Calculated properties

| Crystal | Symmetry | Case | Method | Remark | Result |
|---|---|---|---|---|---|
| SnSSe | Cm | +2% biaxial strain in the (001) plane, other dimensions held | PET-OMat-S+D3(BJ) (machine-learned potential) | - | energy relative to the unstrained cell 5.457 meV/atom; mean in-plane stress, positive in tension 1.673 GPa |
| Ca2NBr | R-3m | +2.25% biaxial strain in the (0001) plane, other dimensions held | SevenNet-0 (machine-learned potential) | - | energy relative to the unstrained cell 8.846 meV/atom; mean in-plane stress, positive in tension 2.846 GPa |
| NiCo3Si8 | I4/mmm, tetragonal | +2.25% biaxial strain parallel to (001) | GFN1-xTB (tight binding) | - | energy relative to the unstrained cell 6.346 meV/atom; mean in-plane stress, positive in tension 3.146 GPa |
| ZnPdSrGe2 | I-4m2, tetragonal | under uniaxial strain of +3% in the [100] direction | PET-OMat-S (machine-learned potential) | - | energy relative to the unstrained cell 4.421 meV/atom; uniaxial stress, positive in tension 2.432 GPa |
| GaAl2P3 | Cc | +2.4% biaxial strain in the (010) plane | GFN1-xTB (tight binding) | - | energy relative to the unstrained cell 10.75 meV/atom; mean in-plane stress, positive in tension 3.227 GPa |
| Ag5CuSn6 | P-3m1 | -1.5% biaxial strain in the (0001) plane | vdW-DF-cx | doubtful | energy relative to the unstrained cell 3.936 meV/atom |
| Cu2AgNi | R3m, rhombohedral | under uniaxial strain of +1% in the [0001] direction | EAM (force field) | - | energy relative to the unstrained cell 0.611 meV/atom; uniaxial stress, positive in tension 1.485 GPa |
| MoTa5C3N3 | P3m1, trigonal | under uniaxial strain of -2% in the [11-20] direction | PET-OMat-S (machine-learned potential) | - | energy relative to the unstrained cell 6.137 meV/atom; uniaxial stress, positive in tension -9.341 GPa |
| Sn2Cu2Th | P4/nmm, tetragonal | -1% biaxial strain parallel to (001) | PET-OMat-S (machine-learned potential) | - | energy relative to the unstrained cell 1.102 meV/atom; mean in-plane stress, positive in tension -0.828 GPa |
| ordered Ge0.75Si0.25 | Pmn21, orthorhombic | under uniaxial strain of +0.75% in the [001] direction | GFN1-xTB (tight binding) | - | energy relative to the unstrained cell 0.421 meV/atom; uniaxial stress, positive in tension 0.750 GPa |
| ordered Si0.5Ge0.25Sn0.25 | P-4m2, tetragonal | +0.5% biaxial strain parallel to (110) | PBEsol | - | energy relative to the unstrained cell 0.413 meV/atom; mean in-plane stress, positive in tension 0.607 GPa |
| Pb3Se2Te | C2/m | +2% biaxial strain in the (001) plane | PET-OMat-S (machine-learned potential) | - | energy relative to the unstrained cell 5.011 meV/atom; mean in-plane stress, positive in tension 1.220 GPa |
| 21R-silicon carbide | - | +0.8% biaxial strain parallel to (0001) | Tersoff (force field) | - | energy relative to the unstrained cell 2.418 meV/atom; mean in-plane stress, positive in tension 4.604 GPa |
| stannite-type CFTSe | - | under uniaxial strain of -0.5% in the [110] direction | MACE-MPA-0 (machine-learned potential) | - | energy relative to the unstrained cell 0.094 meV/atom; uniaxial stress, positive in tension -0.258 GPa |
| Li5NCl2 | R-3m, rhombohedral | under uniaxial strain of +1.5% in the [1-100] direction | r2SCAN+D3(BJ)-ATM | - | energy relative to the unstrained cell 0.762 meV/atom; uniaxial stress, positive in tension 1.210 GPa |
| Al3Ni3Zr2Y | Imm2, orthorhombic | +1.2% biaxial strain parallel to (001) | MACE-MPA-0 (machine-learned potential) | - | energy relative to the unstrained cell 2.669 meV/atom; mean in-plane stress, positive in tension 2.083 GPa |
| Hf3TiN4 | C2/m | +1.5% biaxial strain in the (010) plane | PET-OMat-S (machine-learned potential) | - | energy relative to the unstrained cell 7.120 meV/atom; mean in-plane stress, positive in tension 6.684 GPa |
| PbAg2Ba | R-3m, rhombohedral | under uniaxial strain of -1% in the [0001] direction | PBEsol | doubtful | energy relative to the unstrained cell 0.344 meV/atom |
| ordered Hf0.6Zr0.4N | R-3m, rhombohedral | +2% biaxial strain parallel to (0001) | PET-MAD-S 1.6 (machine-learned potential) | - | energy relative to the unstrained cell 10.48 meV/atom; mean in-plane stress, positive in tension 7.083 GPa |
| SrCaSTe | R3m | +2% uniaxial strain along [0001], other dimensions held | MACE-MPA-0 (machine-learned potential) | - | energy relative to the unstrained cell 2.425 meV/atom; uniaxial stress, positive in tension 1.280 GPa |
| ordered HfTa0.5Nb0.5C2 | C2/m, monoclinic | -1% biaxial strain parallel to (001) | PET-OMat-S (machine-learned potential) | - | energy relative to the unstrained cell 4.442 meV/atom; mean in-plane stress, positive in tension -6.090 GPa |
| BiNaRb2Cl6 | P4/mmm, tetragonal | +1% biaxial strain parallel to (001) | PET-OMAD-S+D3(BJ) (machine-learned potential) | - | energy relative to the unstrained cell 1.385 meV/atom; mean in-plane stress, positive in tension 0.694 GPa |
| cadmium metastannate | C2/m, monoclinic | -2.4% biaxial strain parallel to (001) | PBEsol | - | energy relative to the unstrained cell 6.195 meV/atom; mean in-plane stress, positive in tension -2.601 GPa |
| Sr2H2ClBr | P4mm, tetragonal | sheared by +6.75% between the [110] and [001] axes | PBEsol | - | energy relative to the unstrained cell 7.379 meV/atom; shear stress 1.794 GPa |